Calculated properties

- CoCdO2 [No. 47]: MS2 density of states N(E) averaged over approximately EF ± 0.4 eV 0.657 states/eV per atom, largest local magnetic moment (spin contribution) 2.609 Bohr magnetons
- PbSnO3 [Pm-3m], on the lattice of PbTiO3: RPBE hole effective mass (harmonic mean over directions) 0.640 m₀
- SnSi3 [P3m1]: r2SCAN+rVV10 density of states N(E) averaged over approximately EF ± 0.4 eV 0.140 states/eV per atom
- InYO3 [No. 161]: PBEsol ΔEf -2.6 eV per atom